Calculated properties

Mn substituting for Sc at the Σ5 (310)[001] symmetric tilt grain boundary in L12 Al3Sc, 0.95 solute atoms per nm²
functional: LDA + Landauer transport
remark: the same calculation in r2SCAN missed its lab check on pure metals' clean boundaries; what a magnetic solute adds depends strongly on the functional; may not be converged
specific resistance, ↑ spin channel only: 4.24 fΩ m²
spin-down RA product: 3.75 fΩ m²

CsCl-type NiAl Σ3 (112)[11̄0] symmetric tilt boundary with Mn replacing Ni, segregant areal density 1.24 nm^-2
functional: r2SCAN + Landauer transport
remark: this method missed its lab check on pure metals' clean boundaries; what a magnetic solute adds depends strongly on the functional; may not be converged
specific resistance, ↑ spin channel only: 0.588 fΩ m²
spin-down RA product: 1.21 fΩ m²

manganese at a Σ7 (321)[1̄11] symmetrical tilt grain boundary in face-centered cubic rhodium, substitutional at Rh site, 3.7 solute atoms/nm²
functional: r2SCAN + Landauer transport
remark: this method missed its lab check on pure metals' clean boundaries; what a magnetic solute adds depends strongly on the functional; may not be converged
specific resistance, ↑ spin channel only: 1.20 fΩ m²
spin-down RA product: 1.37 fΩ m²

bcc Mo(110) metal-to-metal contact with an interfacial layer of melt-quenched MoO₂, ca. 10 Å thick, small samples, N = 3, lowest-energy one taken, film stack named from the bottom layer upward, close-packed directions parallel
functional: PBEsol + Landauer transport
remark: the same calculation in r2SCAN missed its lab check on sharp joins of pure metals; a learned potential made the glass; the film has reacted with the leads; its magnetic state is unsure
specific resistance, ↑ spin channel only: 13.5 fΩ m²
spin-down RA product: 17.1 fΩ m²

B20-CoSi(001)/F (7.8 nm⁻²)/B20-CoSi(001) structure, written bottom/top, parallel close-packed rows
functional: r2SCAN + Landauer transport
remark: this method missed its lab check on sharp joins of pure metals; an idealized interface; sensitive to the cell, as the crystal has few channels
specific resistance, ↑ spin channel only: 142 fΩ m²
spin-down RA product: 519 fΩ m²

Mn substituting for Ru at the Σ3 (112)[1-10] symmetric tilt grain boundary in CsCl-type RuAl, 1.15 solute atoms per nm²
functional: PBEsol + Landauer transport
remark: the same calculation in r2SCAN missed its lab check on pure metals' clean boundaries; what a magnetic solute adds depends strongly on the functional; may not be converged
specific resistance, ↑ spin channel only: 1.44 fΩ m²
spin-down RA product: 1.59 fΩ m²

Mn substituting for Cu at the (211) twin boundary in θ-CuAl2, segregant areal density 2.71 nm^-2
functional: r2SCAN + Landauer transport
remark: this method missed its lab check on pure metals' clean boundaries; may include another fault beside the boundary; what a magnetic solute adds depends strongly on the functional; the functionals differ on the solute's moment; may not be converged
specific resistance, ↑ spin channel only: 2.08 fΩ m²
spin-down RA product: 2.27 fΩ m²

B20 CoSi(001) / 4 atomic planes of rock-salt TiN(001) / B20 CoSi(001) junction, layers given from bottom to top, coincidence supercell of 1:2:1 surface cells, strain ≤ 2.4%, close-packed directions rotated by 23° then 23° from one crystal to the next
functional: LDA + Landauer transport
remark: the same calculation in r2SCAN missed its lab check on sharp joins of pure metals; an idealized interface; sensitive to the cell, as the crystal has few channels; its magnetic state is unsure
specific resistance, ↑ spin channel only: 456 fΩ m²
spin-down RA product: 454 fΩ m²

Co at the Σ13 (431)[-111] symmetric tilt grain boundary in fcc Cu, substituting for Cu, 1.02 solute atoms per nm²
functional: r2SCAN + Landauer transport
remark: this method missed its lab check on pure metals' clean boundaries; the functionals differ widely on the added resistance; what a magnetic solute adds depends strongly on the functional; may not be converged
specific resistance, ↑ spin channel only: 0.291 fΩ m²
spin-down RA product: 0.357 fΩ m²

Co substituting for Si at the (110) twin boundary in MnP-type NiSi, 1.47 solute atoms per nm²
functional: r2SCAN + Landauer transport
remark: this method missed its lab check on pure metals' clean boundaries; the functionals differ widely on the added resistance; what a magnetic solute adds depends strongly on the functional; may not be converged
specific resistance, ↑ spin channel only: 2.52 fΩ m²
spin-down RA product: 2.67 fΩ m²

Mn at the (10-13)[1-210] symmetric tilt grain boundary in hcp Ru, substituting for Ru, 4.5 solute atoms per nm²
functional: r2SCAN + Landauer transport
remark: this method missed its lab check on pure metals' clean boundaries; the functionals differ widely on the added resistance; what a magnetic solute adds depends strongly on the functional; may not be converged
specific resistance, ↑ spin channel only: 0.885 fΩ m²
spin-down RA product: 1.09 fΩ m²

the (11-23)[1-100] symmetric tilt grain boundary in hcp Ti
functional: LDA + Landauer transport
remark: the same calculation in r2SCAN missed its lab check; may depend on the cell's size; its magnetic state is unsure
specific resistance, ↑ spin channel only: 8.29 fΩ m²
spin-down RA product: 8.29 fΩ m²

manganese at a Σ7 (321)[1̄11] symmetrical tilt grain boundary in face-centered cubic iridium, substitutional at Ir site, 1.21 solute atoms/nm²
functional: r2SCAN + Landauer transport
remark: this method missed its lab check on pure metals' clean boundaries; what a magnetic solute adds depends strongly on the functional; may not be converged
specific resistance, ↑ spin channel only: 1.60 fΩ m²
spin-down RA product: 1.62 fΩ m²

bcc W(110)/2-atomic-layer hcp Ti(0001)/bcc W(110) sandwich, bottom → top, 15:14:15 surface cells, ε_max = 1.3%, close-packed rows ∥
functional: r2SCAN + Landauer transport
remark: this method missed its lab check on sharp joins of pure metals; an idealized interface; a layer is distorted or partly rebuilt
specific resistance, ↑ spin channel only: 4.38 fΩ m²
spin-down RA product: 4.38 fΩ m²

Σ51 (551)[1-10] symmetric tilt grain boundary in rock-salt TiN
functional: LDA + Landauer transport
remark: the same calculation in r2SCAN missed its lab check on pure metals' clean boundaries; its magnetic state is unsure
specific resistance, ↑ spin channel only: 1.07 fΩ m²
spin-down RA product: 1.07 fΩ m²

Mn replacing Si at the (011) twin boundary of C54-type TiSi₂, 3.53 nm⁻² solute, setting a < b < c
functional: PBEsol + Landauer transport
remark: the same calculation in r2SCAN missed its lab check on pure metals' clean boundaries; what a magnetic solute adds depends strongly on the functional; the functionals differ on the solute's moment; may not be converged
specific resistance, ↑ spin channel only: 4.02 fΩ m²
spin-down RA product: 3.33 fΩ m²